First-principles data

CrNbC₂ (R3̄m) was studied in rSCAN, where its density of states within about 0.2 eV of the Fermi level equals 0.390 states/eV per atom, its mean Fermi velocity equals 4.610 10⁵ m/s, its spin polarisation near the Fermi level equals 28.06 % and its largest spin moment on one atom equals 2.403 μB.